First-principles data

ZrO₂ (polar orthorhombic, No. 29) doped with Gd and Nb on 3.12% and 3.12% of the cation sites respectively, stress-free, one quasi-random Zr30GdNbO64 cell, single domain, axis 1 the long one and 3 along the polarization as counted from fluorite
functional: LDA
remark: not checked against measurements
elastic constant C11: 393 GPa
elastic constant C22: 388 GPa
elastic constant C33: 364 GPa
elastic constant C23: 132 GPa
elastic constant C13: 126 GPa
elastic constant C12: 163 GPa

gadolinium-doped HfO₂ in the polar Pca2_1 phase, Gd on 6.25% of cation sites with compensating V_O on 1.56% of O sites, (001) film at +3% biaxial strain, one quasi-random Hf30Gd2O63 cell, single domain, axis 1 the long one and 3 along the polarization as counted from fluorite
functional: PBEsol
remark: not checked against measurements
elastic constant C11: 97 GPa
elastic constant C22: 313 GPa
elastic constant C33: 306 GPa
elastic constant C23: 85 GPa
elastic constant C13: 22 GPa
elastic constant C12: 7 GPa

Mg/Zr co-substituted wurtzite Al₀.₇₅Sc₀.₂₅N with cation-site fractions of 2.08% Mg and 2.08% Zr, stress-free, one quasi-random Al34Sc12ZrMgN48 cell, single domain
functional: HSE06
remark: not checked against measurements
elastic constant C11: 324 GPa
elastic constant C12: 146 GPa
elastic constant C13: 129 GPa
elastic constant C33: 239 GPa
elastic constant C44: 105 GPa

wurtzite GaN with Y on 33.3% of the cation sites, (0001) film at 0% biaxial strain, one quasi-random Ga32Y16N48 cell, single domain
functional: r2SCAN
remark: not checked against measurements
elastic constant C11: 233 GPa
elastic constant C12: 125 GPa
elastic constant C13: 115 GPa
elastic constant C33: 214 GPa
elastic constant C44: 63 GPa

Si,C-codoped wurtzite AlN with 4.17% of the cation sites occupied by Si and 4.17% of the anion sites by C, stress-free, one quasi-random Al46Si2C2N46 cell, single domain
functional: LDA
remark: not checked against measurements
elastic constant C11: 397 GPa
elastic constant C12: 143 GPa
elastic constant C13: 111 GPa
elastic constant C33: 371 GPa
elastic constant C44: 116 GPa

polar o-phase ZrO₂ with Si replacing 12.5% of the cations plane by plane, in adjacent cation planes normal to its a axis, stress-free, Zr28Si4O64 cell, single domain, axis 1 the long one and 3 along the polarization as counted from fluorite
functional: PBEsol
remark: not checked against measurements
elastic constant C11: 325 GPa
elastic constant C22: 355 GPa
elastic constant C33: 359 GPa
elastic constant C23: 135 GPa
elastic constant C13: 118 GPa
elastic constant C12: 142 GPa

Hf₀.₅Zr₀.₅O₂ (polar orthorhombic, No. 29) doped with Ca and Nb on 6.25% and 12.5% of the cation sites respectively, stress-free, one quasi-random Hf13Zr13Nb4Ca2O64 cell, single domain, axis 1 the long one and 3 along the polarization as counted from fluorite
functional: PBEsol
remark: not checked against measurements
elastic constant C11: 343 GPa
elastic constant C22: 360 GPa
elastic constant C33: 347 GPa
elastic constant C23: 121 GPa
elastic constant C13: 105 GPa
elastic constant C12: 135 GPa

Pca2₁ Hf₀.₅Zr₀.₅O₂ with 6.25% Nb on cation sites and 3.12% N on anion sites, stress-free, one quasi-random Hf15Zr15Nb2O62N2 cell, single domain, axis 1 the long one and 3 along the polarization as counted from fluorite
functional: PBEsol
remark: not checked against measurements
elastic constant C11: 369 GPa
elastic constant C22: 386 GPa
elastic constant C33: 382 GPa
elastic constant C23: 129 GPa
elastic constant C13: 112 GPa
elastic constant C12: 142 GPa

Ca/V co-substituted wurtzite AlN with cation-site fractions of 16.7% Ca and 8.33% V, stress-free, one quasi-random Al36Ca8V4N48 cell, single domain
functional: HSE06
remark: not checked against measurements
elastic constant C11: 291 GPa
elastic constant C12: 123 GPa
elastic constant C13: 111 GPa
elastic constant C33: 261 GPa
elastic constant C44: 84 GPa

polar orthorhombic (Pca21) ZrO2 with Ca on 3.12% of the cation sites and compensating vacancies on 1.56% of the O sites, (001) film at +2% biaxial strain, one quasi-random Zr31CaO63 cell, single domain, axis 1 the long one and 3 along the polarization as counted from fluorite
functional: PBEsol
remark: not checked against measurements
elastic constant C11: 247 GPa
elastic constant C22: 336 GPa
elastic constant C33: 326 GPa
elastic constant C23: 105 GPa
elastic constant C13: 77 GPa
elastic constant C12: 78 GPa

scandium-doped Hf₀.₅Zr₀.₅O₂ in the polar Pca2_1 phase, Sc on 12.5% of cation sites with compensating V_O on 3.12% of O sites, stress-free, one quasi-random Hf14Zr14Sc4O62 cell, single domain, axis 1 the long one and 3 along the polarization as counted from fluorite
functional: r²SCAN+rVV10
remark: not checked against measurements
elastic constant C11: 310 GPa
elastic constant C22: 399 GPa
elastic constant C33: 406 GPa
elastic constant C23: 136 GPa
elastic constant C13: 99 GPa
elastic constant C12: 144 GPa

Pca21-phase ZrO₂ doped with 6.25% Al and 3.12% Ge (cation-site basis) and containing 1.56% compensating O vacancies (O-site basis), stress-free, one quasi-random Zr29Al2GeO63 cell, single domain, axis 1 the long one and 3 along the polarization as counted from fluorite
functional: HSE06
remark: not checked against measurements; the polar phase is strongly distorted
elastic constant C11: 267 GPa
elastic constant C22: 392 GPa
elastic constant C33: 398 GPa
elastic constant C23: 137 GPa
elastic constant C13: 80 GPa
elastic constant C12: 112 GPa

Na/B co-substituted wurtzite ZnO with cation-site fractions of 4.17% Na and 4.17% B, stress-free, one quasi-random Zn44Na2B2O48 cell, single domain
functional: HSE06
remark: not checked against measurements
elastic constant C11: 205 GPa
elastic constant C12: 115 GPa
elastic constant C13: 101 GPa
elastic constant C33: 216 GPa
elastic constant C44: 43 GPa

In/Y co-substituted wurtzite AlN with cation-site fractions of 12.5% In and 12.5% Y, stress-free, one quasi-random Al36In6Y6N48 cell, single domain
functional: HSE06
remark: not checked against measurements
elastic constant C11: 314 GPa
elastic constant C12: 133 GPa
elastic constant C13: 116 GPa
elastic constant C33: 291 GPa
elastic constant C44: 92 GPa

wurtzite ZnO with Cd on 50% of the cation sites, stress-free, one quasi-random Zn24Cd24O48 cell, single domain
functional: r2SCAN
remark: not checked against measurements; the gap is narrow, which makes responses unsure
elastic constant C11: 164 GPa
elastic constant C12: 113 GPa
elastic constant C13: 102 GPa
elastic constant C33: 149 GPa
elastic constant C44: 26 GPa

wurtzite ZnS doped with 16.7% Ca on the cation sites, stress-free, one quasi-random Zn40Ca8S48 cell, single domain
functional: r²SCAN+rVV10
remark: not checked against measurements
elastic constant C11: 96 GPa
elastic constant C12: 57 GPa
elastic constant C13: 48 GPa
elastic constant C33: 83 GPa
elastic constant C44: 21 GPa

Zn/Si co-substituted wurtzite AlN with cation-site fractions of 8.33% Zn and 8.33% Si, (0001) film at 0% biaxial strain, one quasi-random Al40Zn4Si4N48 cell, single domain
functional: r2SCAN
remark: not checked against measurements
elastic constant C11: 395 GPa
elastic constant C12: 136 GPa
elastic constant C13: 105 GPa
elastic constant C33: 379 GPa
elastic constant C44: 117 GPa

strontium-doped ZrO₂ in the polar Pca2_1 phase, Sr on 9.38% of cation sites with compensating V_O on 4.69% of O sites, stress-free, one quasi-random Zr29Sr3O61 cell, single domain, axis 1 the long one and 3 along the polarization as counted from fluorite
functional: HSE06
remark: not checked against measurements; the polar phase is strongly distorted
elastic constant C11: 281 GPa
elastic constant C22: 336 GPa
elastic constant C33: 348 GPa
elastic constant C23: 120 GPa
elastic constant C13: 100 GPa
elastic constant C12: 114 GPa

wurtzite ZnO with Ti on 4.17% of the cation sites and compensating vacancies on 4.17% of the cation sites, stress-free, one quasi-random Zn44Ti2O48 cell, single domain
functional: HSE06
remark: not checked against measurements
elastic constant C11: 186 GPa
elastic constant C12: 102 GPa
elastic constant C13: 89 GPa
elastic constant C33: 185 GPa
elastic constant C44: 40 GPa

zinc-doped ZrO₂ in the polar Pca2_1 phase, Zn on 3.12% of cation sites with compensating V_O on 1.56% of O sites, (001) film at -2% biaxial strain, one quasi-random Zr31ZnO63 cell, single domain, axis 1 the long one and 3 along the polarization as counted from fluorite
functional: LDA
remark: not checked against measurements
elastic constant C11: 429 GPa
elastic constant C22: 376 GPa
elastic constant C33: 402 GPa
elastic constant C23: 150 GPa
elastic constant C13: 146 GPa
elastic constant C12: 201 GPa

Zn/Ti co-substituted wurtzite GaN with cation-site fractions of 16.7% Zn and 16.7% Ti, (0001) film at +2% biaxial strain, one quasi-random Ga32Zn8Ti8N48 cell, single domain
functional: PBEsol
remark: not checked against measurements
elastic constant C11: 273 GPa
elastic constant C12: 109 GPa
elastic constant C13: 100 GPa
elastic constant C33: 263 GPa
elastic constant C44: 78 GPa

wurtzite AlN doped with 16.7% Sc on the cation sites, (0001) film at 0% biaxial strain, one quasi-random Al40Sc8N48 cell, single domain
functional: r2SCAN
remark: not checked against measurements
elastic constant C11: 352 GPa
elastic constant C12: 144 GPa
elastic constant C13: 122 GPa
elastic constant C33: 287 GPa
elastic constant C44: 111 GPa

polar o-ZrO₂ (Pca2_1) with a cation sublattice that is 12.5% Nb and 3.12% vacant, the vacancies compensating the Nb, stress-free, one quasi-random Zr27Nb4O64 cell, single domain, axis 1 the long one and 3 along the polarization as counted from fluorite
functional: PBEsol
remark: not checked against measurements
elastic constant C11: 311 GPa
elastic constant C22: 322 GPa
elastic constant C33: 317 GPa
elastic constant C23: 98 GPa
elastic constant C13: 82 GPa
elastic constant C12: 112 GPa

wurtzite Zn0.67Mg0.33O with uncompensated vacancies on 6.25% of the O sites, stress-free, one quasi-random Zn32Mg16O45 cell, single domain
functional: r2SCAN
remark: not checked against measurements
elastic constant C11: 194 GPa
elastic constant C12: 104 GPa
elastic constant C13: 91 GPa
elastic constant C33: 177 GPa
elastic constant C44: 46 GPa

wurtzite AlN with Si on 6.25% of the cation sites and compensating vacancies on 2.08% of the cation sites, (0001) film at -2% biaxial strain, one quasi-random Al44Si3N48 cell, single domain
functional: r2SCAN
remark: not checked against measurements
elastic constant C11: 435 GPa
elastic constant C12: 164 GPa
elastic constant C13: 105 GPa
elastic constant C33: 430 GPa
elastic constant C44: 112 GPa

polar orthorhombic (Pca2_1) HfO₂, Al on 6.25% of cation sites, compensating O vacancies on 1.56% of O sites, uncompensated O vacancies on 1.56% of O sites, stress-free, one quasi-random Hf30Al2O62 cell, single domain, axis 1 the long one and 3 along the polarization as counted from fluorite
functional: PBEsol
remark: not checked against measurements
elastic constant C11: 344 GPa
elastic constant C22: 378 GPa
elastic constant C33: 380 GPa
elastic constant C23: 129 GPa
elastic constant C13: 106 GPa
elastic constant C12: 137 GPa

polar o-phase of Hf₀.₅Zr₀.₅O₂ (Pca2₁), (111) film at -1% biaxial strain, one quasi-random Hf16Zr16O64 cell, single domain, axis 1 the long one and 3 along the polarization as counted from fluorite
functional: r2SCAN
remark: not checked against measurements
elastic constant C11: 404 GPa
elastic constant C22: 412 GPa
elastic constant C33: 400 GPa
elastic constant C23: 136 GPa
elastic constant C13: 121 GPa
elastic constant C12: 160 GPa

Hf-doped wurtzite Zn₀.₆₇Mg₀.₃₃O with Hf on 2.08% of cation sites and charge-compensating vacancies on 2.08% of cation sites, stress-free, one quasi-random Zn30Mg16HfO48 cell, single domain
functional: r2SCAN
remark: not checked against measurements
elastic constant C11: 196 GPa
elastic constant C12: 116 GPa
elastic constant C13: 101 GPa
elastic constant C33: 146 GPa
elastic constant C44: 44 GPa

Ga/Y co-substituted wurtzite AlN with cation-site fractions of 4.17% Ga and 4.17% Y, stress-free, one quasi-random Al44Ga2Y2N48 cell, single domain
functional: LDA
remark: not checked against measurements
elastic constant C11: 368 GPa
elastic constant C12: 144 GPa
elastic constant C13: 117 GPa
elastic constant C33: 345 GPa
elastic constant C44: 107 GPa

polar orthorhombic (Pca21) Hf₀.₅Zr₀.₅O₂ with Ce on 6.25% of the cation sites, (001) film at -3% biaxial strain, one quasi-random Hf15Zr15Ce2O64 cell, single domain, axis 1 the long one and 3 along the polarization as counted from fluorite
functional: r2SCAN
remark: not checked against measurements
elastic constant C11: 461 GPa
elastic constant C22: 402 GPa
elastic constant C33: 432 GPa
elastic constant C23: 164 GPa
elastic constant C13: 150 GPa
elastic constant C12: 214 GPa

Li/B co-substituted wurtzite ZnO with cation-site fractions of 4.17% Li and 4.17% B, stress-free, one quasi-random Zn44Li2B2O48 cell, single domain
functional: HSE06
remark: not checked against measurements
elastic constant C11: 207 GPa
elastic constant C12: 114 GPa
elastic constant C13: 98 GPa
elastic constant C33: 216 GPa
elastic constant C44: 44 GPa

barium-doped ZrO₂ in the polar Pca2_1 phase, Ba on 3.12% of cation sites with compensating V_O on 1.56% of O sites, (111) film at +1% biaxial strain, one quasi-random Zr31BaO63 cell, single domain, axis 1 the long one and 3 along the polarization as counted from fluorite
functional: r2SCAN
remark: not checked against measurements
elastic constant C11: 297 GPa
elastic constant C22: 343 GPa
elastic constant C33: 351 GPa
elastic constant C23: 111 GPa
elastic constant C13: 83 GPa
elastic constant C12: 106 GPa